Crystal, Symmetry, System, Method, Interstitial hydrogen binding energy [eV], Volume change on inserting one H atom [Å3], H-induced change in net cell magnetic moment (one atom added) [μB]
N4TaTi4, "I4/m, #87", H at an interstitial site (H_i), r2SCAN meta-GGA, 0.48, 0.1, 0.00
CTa2Zr, "Cmmm, #65", H at an interstitial site (H_i), r2SCAN meta-GGA, 0.87, 0.8, 0.00
Al8Cu, "I4/mmm, #139", H at an interstitial site (H_i), r2SCAN meta-GGA, -0.73, 3.8, 0.00
C4O3Zr8, "C2/m, #12", H at an interstitial site (H_i), r2SCAN meta-GGA, 0.51, -0.7, 0.00
Ni25Si9, "P-3, #147", H at an interstitial site (H_i), r2SCAN meta-GGA, -0.08, 1.8, 0.00
AuCu3-type LaPd3, -, H at an interstitial site (H_i), r2SCAN meta-GGA, 0.19, 3.8, 0.00
pyrite N2Pt, -, H at an interstitial site (H_i), r2SCAN meta-GGA, -2.51, 6.6, 1
Ba6Fe4La2O15, "Cc, #9", H at an interstitial site (H_i), r2SCAN meta-GGA, -0.66, 3.2, -1